gaseous Ti(NHMe)(NMe2)3, name: tris(dimethylamido)(methylamido)titanium by ωB97M-V//ωB97X-D3(BJ) => change in the cation's energy on relaxing from the neutral's geometry -0.73 eV
gaseous NbCl4(OiPr), name: tetrachloro(isopropoxo)niobium by ωB97M-V//ωB97X-D3(BJ) (remark: the ion is at best metastable) => change in the cation's energy on relaxing from the neutral's geometry -1.03 eV
gaseous Hf(allyl)(NMe2)3, name: (allyl)tris(dimethylamido)hafnium by ωB97M-V//ωB97X-D3(BJ) => change in the cation's energy on relaxing from the neutral's geometry -0.62 eV
gaseous NbF5(NMe3), name: pentafluoro(trimethylamine)niobium by ωB97M-V//ωB97X-D3(BJ) => change in the cation's energy on relaxing from the neutral's geometry (the cation is in loosely held pieces) -2.27 eV, change in the anion's energy on relaxing from the neutral's geometry -0.73 eV
gaseous GeCl3(hfac), name: trichloro(hexafluoroacetylacetonato)germane by ωB97M-V//ωB97X-D3(BJ) => change in the cation's energy on relaxing from the neutral's geometry -0.76 eV, change in the anion's energy on relaxing from the neutral's geometry -1.28 eV
gaseous YCl2(NiPr2), name: dichloro(diisopropylamido)yttrium by ωB97M-V//ωB97X-D3(BJ) => change in the cation's energy on relaxing from the neutral's geometry -0.44 eV